* Al₃Co₂Mn in P4/mmm: DFT (r2SCAN) volume 12.0 Å³ per atom